First-principles data

lizardite (Mg$_3$Si$_2$O$_9$H$_4$) (P31m, no. 157), (10$\bar{1}$3)-oriented surface by r2SCAN+rVV10 → E$_{surf}$ 0.87 J/m²
molybdenum sesquioxide (Ia$\bar{3}$, no. 206) by r2SCAN+U → G 60 GPa, elastic modulus 162 GPa
Sn$_4$Ag$_3$KSi$_6$As$_{12}$ (R3m, no. 160) by HSE06 → theoretical minimum direct band gap 0.66 eV
MgLi$_2$Ge$_2$Te$_4$ (R$\bar{3}$m, no. 166) by r2SCAN+rVV10 → formation energy from the elements -0.55 eV/atom